Computed values

[harmonic transition-state theory on optB88-vdW//rev-vdW-DF2] reaction Rh(CH2CHCHCH2)(Cp)* + O* → Rh(CH2CHCHCH2)* + cyclo[CH(O)CHCHCHCH]* on Rh(211) (remark: the same calculation in rev-vdW-DF2 missed its lab check on barriers; the path may rise further; a much lower path may exist; only an estimate, as no saddle converged): base-10 logarithm of the per-site forward rate constant in s⁻¹ at 200 °C and unit coverages = -18.2, base-10 logarithm of the per-site forward rate constant in s⁻¹ at 300 °C and unit coverages = -13.0, base-10 logarithm of the per-site forward rate constant in s⁻¹ at 400 °C and unit coverages = -9.4, log10 k_b (s⁻¹ per site, unit coverages) at 300 °C = -14.4
[harmonic transition-state theory on r2SCAN+rVV10//rev-vdW-DF2] reaction Mo(PhEt)2* → Mo(PhEt)* + PhEt* on Mo(110) precovered with 4.6 NH per nm², 1.75 nm² cell, PhEt: ethylbenzene (remark: the same calculation in rev-vdW-DF2 missed its lab check on clean surfaces' barriers; the path may rise further; only an estimate, as no saddle converged; may be too fast, as any rise to the separated fragments isn't counted): lg(k_fwd/s⁻¹) at 200 °C = 1.2, lg(k_fwd/s⁻¹) at 300 °C = 3.2, lg(k_fwd/s⁻¹) at 400 °C = 4.5
[harmonic transition-state theory on RPBE//rev-vdW-DF2] elementary step SiH3Cl* → SiH2Cl* + H* on the Si termination of tetragonal MoSi2(112) at 19.4 nm⁻² Mo precoverage, 1.24 nm² cell (remark: an adsorbed state may be short-lived; it may split as it lands; the path may rise further; only an estimate, as no saddle converged): lg(k_fwd/s⁻¹) at 200 °C = 10.1, lg(k_fwd/s⁻¹) at 300 °C = 10.5, lg(k_fwd/s⁻¹) at 400 °C = 10.8
[harmonic transition-state theory on optB88-vdW//rev-vdW-DF2] IrCl3* → IrCl2* + Cl* on Si-terminated IrSi(011) (b < a < c) with 12.7 H nm⁻² preadsorbed, 1.57 nm² cell (remark: the same calculation in rev-vdW-DF2 missed its lab check on clean surfaces' barriers; it may split as it lands; the barrier may be too high, as the path starts above the reactants' lowest state; no saddle, and the path may rise further; may be too fast, as any rise to the separated fragments isn't counted): lg(k_fwd/s⁻¹) at 200 °C = 3.1, lg(k_fwd/s⁻¹) at 300 °C = 4.9, lg(k_fwd/s⁻¹) at 400 °C = 6.1
[harmonic transition-state theory on RPBE//rev-vdW-DF2] reaction Zr(CH3C(CH2)CH3)I3* → ZrI3* + CH3C(CH2)CH3* on Al-terminated D023-ZrAl3(110) (remark: only an estimate, as no saddle converged): lg(k_fwd/s⁻¹) at 200 °C = 9.3, lg(k_fwd/s⁻¹) at 300 °C = 10.3, lg(k_fwd/s⁻¹) at 400 °C = 11.0, log10 k_b (s⁻¹ per site, unit coverages) at 300 °C = 8.6
[harmonic transition-state theory on RPBE//rev-vdW-DF2] dissociation of adsorbed RuF5 into adsorbed RuF4 and F on Al-precovered Ru(0001) (13.8 Al atoms per nm²), 1.02 nm² cell (remark: an adsorbed state may be short-lived; it may split as it lands; may be too fast, as any rise to the separated fragments isn't counted; further bonds break past the saddle): lg(k_fwd/s⁻¹) at 200 °C = 13.0, lg(k_fwd/s⁻¹) at 300 °C = 13.1, lg(k_fwd/s⁻¹) at 400 °C = 13.1
[harmonic transition-state theory on optB88-vdW//rev-vdW-DF2] conversion of surface-bound NH3 to surface-bound NH2 and one H adatom on Ir(211) with acac preadsorbed at an areal density of 1.6 nm⁻², 1.82 nm² cell, acac: acetylacetonate (remark: the same calculation in rev-vdW-DF2 missed its lab check on clean surfaces' barriers; the layer rearranges into a lower form than its reference; the layer has a lower arrangement that the search missed; counts from the reactant's rearranged layer; the search may have missed a lower arrangement of the layer): lg(k_fwd/s⁻¹) at 200 °C = 2.1, lg(k_fwd/s⁻¹) at 300 °C = 4.0, lg(k_fwd/s⁻¹) at 400 °C = 5.4
[harmonic transition-state theory on r2SCAN+rVV10//rev-vdW-DF2] reaction of adsorbed Mo(NH2)Cl5 with adsorbed H to produce adsorbed Mo(NH2)Cl4 and HCl on the Mo/N-terminated (001) surface of β-Mo2N (remark: the same calculation in rev-vdW-DF2 missed its lab check on barriers; may include the slab's own magnetism; a much lower path may exist; only an estimate, as no saddle converged): base-10 logarithm of the per-site forward rate constant in s⁻¹ at 200 °C and unit coverages = -4.2, base-10 logarithm of the per-site forward rate constant in s⁻¹ at 300 °C and unit coverages = -1.3, base-10 logarithm of the per-site forward rate constant in s⁻¹ at 400 °C and unit coverages = 0.8, log10 k_b (s⁻¹ per site, unit coverages) at 300 °C = -10.3
[harmonic transition-state theory on rev-vdW-DF2] reaction NH3* + I* → NH2* + HI* on Si-terminated Mo5Si3(110) (remark: this method missed its lab check on barriers): base-10 logarithm of the per-site forward rate constant in s⁻¹ at 200 °C and unit coverages = -6.5, base-10 logarithm of the per-site forward rate constant in s⁻¹ at 300 °C and unit coverages = -3.1, base-10 logarithm of the per-site forward rate constant in s⁻¹ at 400 °C and unit coverages = -0.8, log10 k_b (s⁻¹ per site, unit coverages) at 300 °C = 6.5
[harmonic transition-state theory on r2SCAN+rVV10//rev-vdW-DF2] reaction Ru(CH3C(O)CHC(CH2)O)(acac)2* → Ru(acac)2* + CH3C(O)CHC(CH2)O* on Al/Ru-terminated RuAl(110), acac: acetylacetonate (remark: the same calculation in rev-vdW-DF2 missed its lab check on barriers; a much lower path may exist; the saddle is mainly another motion than the bond's breaking; the slab's lower magnetic state isn't used): lg(k_fwd/s⁻¹) at 200 °C = 0.4, lg(k_fwd/s⁻¹) at 300 °C = 2.5, lg(k_fwd/s⁻¹) at 400 °C = 4.0, log10 k_b (s⁻¹ per site, unit coverages) at 300 °C = -3.8
[harmonic transition-state theory on r2SCAN+rVV10//rev-vdW-DF2] reaction Cu(acac)2* → Cu(acac)* + acac* on Al/Cu-terminated η2-CuAl(001) (axes b < c < a), acac: acetylacetonate (remark: the same calculation in rev-vdW-DF2 missed its lab check on barriers; it probably has a faster way to split): lg(k_fwd/s⁻¹) at 200 °C = 8.4, lg(k_fwd/s⁻¹) at 300 °C = 9.2, lg(k_fwd/s⁻¹) at 400 °C = 9.7, log10 k_b (s⁻¹ per site, unit coverages) at 300 °C = 2.3, log10 of the reaction probability per incident gas molecule at 300 °C = 0.0
[harmonic transition-state theory on RPBE//rev-vdW-DF2] reaction Ti(CH3)2Cp2* → Ti(cyclo[CCHCHCHCH])(CH3)2(Cp)* + H* on Si/Ti-terminated Ti5Si3(0001) (remark: the program warned about an electronic state; the barrier may be too low, as DFT didn't follow the whole path): lg(k_fwd/s⁻¹) at 200 °C = 5.8, lg(k_fwd/s⁻¹) at 300 °C = 6.9, lg(k_fwd/s⁻¹) at 400 °C = 7.8, log10 of the reaction probability per incident gas molecule at 300 °C = -10.0
[harmonic transition-state theory on RPBE//rev-vdW-DF2] SiClI* → SiCl* + I* on the Si/Ti-terminated C54-TiSi2(131) surface (lattice parameters a < b < c) (remark: no saddle was found on the path; further bonds break past the saddle): lg(k_fwd/s⁻¹) at 200 °C = 13.0, lg(k_fwd/s⁻¹) at 300 °C = 13.1, lg(k_fwd/s⁻¹) at 400 °C = 13.1, log10 k_b (s⁻¹ per site, unit coverages) at 300 °C = 10.7
[harmonic transition-state theory on RPBE//rev-vdW-DF2] reaction ScCp3* → Sc(cyclo[CCHCHCHCH])Cp2* + H* on Al/Sc-terminated Al3Sc(111) precovered with 6.9 H per nm², 2.03 nm² cell (remark: the surface itself rearranges; the search may have missed a lower arrangement of the layer; only an estimate, as no saddle converged; may be too fast, as any rise to the separated fragments isn't counted): lg(k_fwd/s⁻¹) at 200 °C = 2.1, lg(k_fwd/s⁻¹) at 300 °C = 3.9, lg(k_fwd/s⁻¹) at 400 °C = 5.2
[harmonic transition-state theory on r2SCAN+rVV10//rev-vdW-DF2] the reaction cyclo[C(CH3)(SiI)CHCHCHCH]* → (MeCp)* + SiI* on Si-terminated HfSi(210) (axes b < c < a) (remark: the same calculation in rev-vdW-DF2 missed its lab check on barriers): lg(k_fwd/s⁻¹) at 200 °C = 6.0, lg(k_fwd/s⁻¹) at 300 °C = 7.2, lg(k_fwd/s⁻¹) at 400 °C = 8.1, log10 k_b (s⁻¹ per site, unit coverages) at 300 °C = 4.6
[harmonic transition-state theory on optB88-vdW//rev-vdW-DF2] reaction HfH(cyclo[CCHCHCHCH])(NH)* → HfH(NH)* + cyclo[CCHCHCHCH]* on Hf/N-terminated HfN(100) (remark: the same calculation in rev-vdW-DF2 missed its lab check on barriers; a much lower path may exist): lg(k_fwd/s⁻¹) at 200 °C = -8.9, lg(k_fwd/s⁻¹) at 300 °C = -5.0, lg(k_fwd/s⁻¹) at 400 °C = -2.3, log10 k_b (s⁻¹ per site, unit coverages) at 300 °C = 6.6
[harmonic transition-state theory on RPBE//rev-vdW-DF2] the reaction Ni(iPr-amd)2* + H* → Ni(iPr-amd)* + HiPr-amd* on Ni/Si-terminated NiSi(111), HiPr-amd: N,N'-diisopropylacetamidine, iPr-amd: N,N'-diisopropylacetamidinate (remark: the surface itself rearranges): base-10 logarithm of the per-site forward rate constant in s⁻¹ at 200 °C and unit coverages = 5.9, base-10 logarithm of the per-site forward rate constant in s⁻¹ at 300 °C and unit coverages = 7.3, base-10 logarithm of the per-site forward rate constant in s⁻¹ at 400 °C and unit coverages = 8.3, log10 k_b (s⁻¹ per site, unit coverages) at 300 °C = -14.7
[harmonic transition-state theory on rev-vdW-DF2] reaction Co(tmeda)Cl2* → Co(CH3N(CH3)CH2CHN(CH3)CH3)Cl2* + H* on Si-terminated CoSi2(111) precovered with 8.1 Cl per nm², 1.49 nm² cell, tmeda: tetramethylethylenediamine (remark: this method missed its lab check on clean surfaces' barriers; the surface itself rearranges; the barrier may be far too high, as the path may not begin at the reactant's lowest pose; may be too fast, as any rise to the separated fragments isn't counted): lg(k_fwd/s⁻¹) at 200 °C = -10.8, lg(k_fwd/s⁻¹) at 300 °C = -6.7, lg(k_fwd/s⁻¹) at 400 °C = -3.8
[harmonic transition-state theory on r2SCAN+rVV10//rev-vdW-DF2] CH3CH* → CH3* + CH* on the Sc/Si-terminated ScSi(010) surface (lattice parameters c < a < b) (remark: the same calculation in rev-vdW-DF2 missed its lab check on barriers): lg(k_fwd/s⁻¹) at 200 °C = 3.3, lg(k_fwd/s⁻¹) at 300 °C = 5.0, lg(k_fwd/s⁻¹) at 400 °C = 6.2, log10 k_b (s⁻¹ per site, unit coverages) at 300 °C = -0.9
[harmonic transition-state theory on RPBE//rev-vdW-DF2] SiH(CH3)3* → Si(CH3)3* + H* on Pt(111) (remark: the path may rise further; it probably has a faster way to split; only an estimate, as no saddle converged; the reactant is unbound in this method, so this means little): lg(k_fwd/s⁻¹) at 200 °C = 4.0, lg(k_fwd/s⁻¹) at 300 °C = 5.3, lg(k_fwd/s⁻¹) at 400 °C = 6.2
[harmonic transition-state theory on RPBE//rev-vdW-DF2] NiSi2(111) surface reaction SiCl4* → SiCl3* + Cl* (Si-terminated slab, 13.0 at./nm² of preadsorbed Si), 1.15 nm² cell (remark: the saddle is mainly another motion than the bond's breaking; the reactant is unbound in this method, so this means little): lg(k_fwd/s⁻¹) at 200 °C = 3.2, lg(k_fwd/s⁻¹) at 300 °C = 4.8, lg(k_fwd/s⁻¹) at 400 °C = 5.9
[harmonic transition-state theory on RPBE//rev-vdW-DF2] PH3* → PH2* + H* on Cu(111): lg(k_fwd/s⁻¹) at 200 °C = 5.4, lg(k_fwd/s⁻¹) at 300 °C = 6.6, lg(k_fwd/s⁻¹) at 400 °C = 7.5, log10 k_b (s⁻¹ per site, unit coverages) at 300 °C = 6.9, log10 of the reaction probability per incident gas molecule at 300 °C = -6.7
[harmonic transition-state theory on RPBE//rev-vdW-DF2] reaction Cu(hfac)(vtms)* → Cu(CF3C(O)CC(CF3)O)(vtms)* + H* on Al-terminated θ-CuAl2(001) precovered with 15.9 Al per nm², 1.83 nm² cell, hfac: hexafluoroacetylacetonate, vtms: vinyltrimethylsilane, SiC5H12 (remark: the surface itself rearranges; a bond is so stretched that an adsorbate may be little more than its pieces; an adsorbed state may be short-lived; it may split as it lands; the barrier may be far too high, as the path may not begin at the reactant's lowest pose; may be too fast, as any rise to the separated fragments isn't counted): lg(k_fwd/s⁻¹) at 200 °C = -3.7, lg(k_fwd/s⁻¹) at 300 °C = -0.6, lg(k_fwd/s⁻¹) at 400 °C = 1.5
[harmonic transition-state theory on rev-vdW-DF2] CH2CHCH2* → CH2CHCH* + H* on Al-precovered Al/Ir-terminated IrAl(110) (3.9 Al/nm²), 1.02 nm² cell (remark: this method missed its lab check on clean surfaces' barriers; the barrier may be too high, as the path starts above the reactants' lowest state): lg(k_fwd/s⁻¹) at 200 °C = 2.6, lg(k_fwd/s⁻¹) at 300 °C = 4.4, lg(k_fwd/s⁻¹) at 400 °C = 5.6, log10 k_b (s⁻¹ per site, unit coverages) at 300 °C = 1.5
[harmonic transition-state theory on optB88-vdW//rev-vdW-DF2] acac dissociation from adsorbed Al(acac)(CH3)2 to Al(CH3)2* + acac* on Ni(111), acac: acetylacetonate (remark: the same calculation in rev-vdW-DF2 missed its lab check on barriers; a pose with a barely broken bond is lower; DFT didn't follow the whole path): lg(k_fwd/s⁻¹) at 200 °C = 4.2, lg(k_fwd/s⁻¹) at 300 °C = 5.8, lg(k_fwd/s⁻¹) at 400 °C = 7.0
[harmonic transition-state theory on RPBE//rev-vdW-DF2] the reaction Ti(CH2)(CH3)Cp2* → Ti(CH3)Cp2* + CH2* on N/Ti-terminated TiN(100) (remark: the barrier may be too low, as DFT didn't follow the whole path): lg(k_fwd/s⁻¹) at 200 °C = -0.6, lg(k_fwd/s⁻¹) at 300 °C = 1.8, lg(k_fwd/s⁻¹) at 400 °C = 3.4, log10 k_b (s⁻¹ per site, unit coverages) at 300 °C = 13.1
[harmonic transition-state theory on RPBE//rev-vdW-DF2] reaction Al(C2H5)3* → Al(C2H5)2* + C2H5* on Al/Co-terminated CoAl(110) precovered with 4.4 C2H5 per nm², 0.91 nm² cell (remark: an adsorbed state may be short-lived; it may split as it lands; the layer rearranges into a higher form than its reference, and a lower one may exist; getting through the layer probably has a higher barrier; may be too fast, as any rise to the separated fragments isn't counted; the reactant is unbound in this method, so this means little): lg(k_fwd/s⁻¹) at 200 °C = -10.1, lg(k_fwd/s⁻¹) at 300 °C = -6.6, lg(k_fwd/s⁻¹) at 400 °C = -4.1
[harmonic transition-state theory on rev-vdW-DF2] reaction Si2Cl6* → 2 SiCl3* on Si-terminated NbSi2(10-12) precovered with 6.5 CH3 per nm², 1.53 nm² cell (remark: this method missed its lab check on clean surfaces' barriers; the surface itself rearranges; the layer rearranges into a higher form than its reference, and a lower one may exist; may include a further rebuilding of the surface; may be too fast, as any rise to the separated fragments isn't counted; further bonds break past the saddle): lg(k_fwd/s⁻¹) at 200 °C = -6.2, lg(k_fwd/s⁻¹) at 300 °C = -2.9, lg(k_fwd/s⁻¹) at 400 °C = -0.7
[harmonic transition-state theory on r2SCAN+rVV10//rev-vdW-DF2] the reaction WO2Cl2* → WO2Cl* + Cl* on Si-terminated tetragonal WSi2(112) precovered with 14.5 Si per nm², 1.24 nm² cell (remark: the same calculation in rev-vdW-DF2 missed its lab check on clean surfaces' barriers; the surface itself rearranges; the search may have missed a lower arrangement of the layer; may be too fast, as any rise to the separated fragments isn't counted): lg(k_fwd/s⁻¹) at 200 °C = 10.3, lg(k_fwd/s⁻¹) at 300 °C = 10.5, lg(k_fwd/s⁻¹) at 400 °C = 10.7
[harmonic transition-state theory on RPBE//rev-vdW-DF2] reaction Ni(dmap)* + H* → Ni* + Hdmap* on Al-terminated Ni2Al3(10-11), Hdmap: 1-dimethylamino-2-propanol, dmap: 1-dimethylamino-2-propoxide (remark: the saddle is only one stage's, and another may be higher; DFT didn't follow the whole path): base-10 logarithm of the per-site forward rate constant in s⁻¹ at 200 °C and unit coverages = -9.5, base-10 logarithm of the per-site forward rate constant in s⁻¹ at 300 °C and unit coverages = -5.5, base-10 logarithm of the per-site forward rate constant in s⁻¹ at 400 °C and unit coverages = -2.7, log10 k_b (s⁻¹ per site, unit coverages) at 300 °C = 12.1
[harmonic transition-state theory on optB88-vdW//rev-vdW-DF2] reaction TiF4* + H* → TiF3* + HF* on Al-terminated γ-TiAl(110) precovered with 8.8 H per nm², 1.37 nm² cell (remark: the same calculation in rev-vdW-DF2 missed its lab check on clean surfaces' barriers; a lower path, on which other bonds change too, may exist; only an estimate, as no saddle converged; may be too fast, as any rise to the separated fragments isn't counted): base-10 logarithm of the per-site forward rate constant in s⁻¹ at 200 °C and unit coverages = -12.0, base-10 logarithm of the per-site forward rate constant in s⁻¹ at 300 °C and unit coverages = -7.5, base-10 logarithm of the per-site forward rate constant in s⁻¹ at 400 °C and unit coverages = -4.4
[harmonic transition-state theory on RPBE//rev-vdW-DF2] the reaction SiCl4* → SiCl3* + Cl* on Si-terminated PtSi(011) (axes b < a < c) precovered with 3.8 PF3 per nm², 1.58 nm² cell (remark: the layer has a lower arrangement that the search missed; the barrier may be too high, as the path starts above the reactants' lowest state; the surface itself rearranges; the layer rearranges into a higher form than its reference, and a lower one may exist; may be too fast, as any rise to the separated fragments isn't counted; the reactant is unbound in this method, so this means little): lg(k_fwd/s⁻¹) at 200 °C = -10.3, lg(k_fwd/s⁻¹) at 300 °C = -6.4, lg(k_fwd/s⁻¹) at 400 °C = -3.6